NaLaSbI (No. 123) was studied in PBE+D3 (remark: doubtful), where its elastic modulus C44 equals 12.63 GPa, its ν (Hill average) equals 0.289, its longitudinal wave velocity of the polycrystalline aggregate equals 3.577 km s⁻¹, its transverse elastic wave velocity in the polycrystal equals 1.949 km s⁻¹ and its ΘD (elastic) equals 200.2 K. ordered Mg0.5Cd0.5Ag (No. 225) was studied in PBEsol, where its elastic modulus C44 equals 58.34 GPa and its ν (Hill average) equals 0.369. Within PBEsol, YScN2 (P4/mmm) is found to have an elastic modulus C44 of 141.3 GPa. Within MACE-MPA-0 (machine-learned potential), InLiSe (No. 123) is found to have an elastic modulus C44 of 0.74 GPa and a ν (Hill average) of 0.361. AlP (No. 166) was studied in GFN1-xTB (tight binding), where its elastic modulus C44 equals 25.78 GPa. Li7Au2N3 (No. 166) was studied in MACE-MPA-0+D3(BJ) (machine-learned potential), where its elastic modulus C44 equals 27.12 GPa. Within PBEsol, Cs2HgSe (No. 225) is found to have an elastic modulus C44 of 12.72 GPa, a ν (Hill average) of 0.284, a longitudinal wave velocity of the polycrystalline aggregate of 2.139 km s⁻¹, a transverse elastic wave velocity in the polycrystal of 1.175 km s⁻¹ and a ΘD (elastic) of 116.2 K. Within Stillinger-Weber (force field), Hg6S5Te (No. 156) is found to have an elastic modulus C44 of 19.47 GPa. ordered In0.6Ga0.4P0.2As0.8 (No. 160) was studied in GFN1-xTB (tight binding), where its elastic modulus C44 equals 10.15 GPa, its ν (Hill average) equals 0.370, its hardness (Vickers, empirical estimate) equals 2.567 GPa, its longitudinal wave velocity of the polycrystalline aggregate equals 3.927 km s⁻¹, its transverse elastic wave velocity in the polycrystal equals 1.785 km s⁻¹ and its ΘD (elastic) equals 204.0 K. KVTe2 (R3m) was studied in SevenNet-0 (machine-learned potential), where its elastic modulus C44 equals 12.42 GPa, its ν (Hill average) equals 0.322, its longitudinal wave velocity of the polycrystalline aggregate equals 3.382 km s⁻¹, its transverse elastic wave velocity in the polycrystal equals 1.733 km s⁻¹ and its ΘD (elastic) equals 183.8 K. ZrSi2C3 (No. 186) was studied in PET-MAD-S 1.6 (machine-learned potential), where its elastic modulus C44 equals 15.07 GPa and its ν (Hill average) equals 0.348. Within MACE-MPA-0 (machine-learned potential), MnNiSe2 (No. 166) is found to have an elastic modulus C44 of 30.62 GPa, a ν (Hill average) of 0.349, a longitudinal wave velocity of the polycrystalline aggregate of 4.333 km s⁻¹, a transverse elastic wave velocity in the polycrystal of 2.086 km s⁻¹ and a ΘD (elastic) of 267.5 K. RhNiCu (No. 156) was studied in SevenNet-0 (machine-learned potential), where its elastic modulus C44 equals 54.40 GPa, its ν (Hill average) equals 0.354, its longitudinal wave velocity of the polycrystalline aggregate equals 5.330 km s⁻¹, its transverse elastic wave velocity in the polycrystal equals 2.536 km s⁻¹ and its ΘD (elastic) equals 364.6 K. Within SevenNet-0 (machine-learned potential), CuGaO2 (No. 156) is found to have an elastic modulus C44 of 12.52 GPa. Mg2TiGeO6 (No. 146) was studied in rigid-ion Morse (force field), where its elastic modulus C44 equals 59.90 GPa, its ν (Hill average) equals 0.292, its longitudinal wave velocity of the polycrystalline aggregate equals 8.191 km s⁻¹, its transverse elastic wave velocity in the polycrystal equals 4.437 km s⁻¹ and its ΘD (elastic) equals 678.8 K. Within MACE-MPA-0 (machine-learned potential), PbCdSSe (No. 160) is found to have an elastic modulus C44 of 19.21 GPa.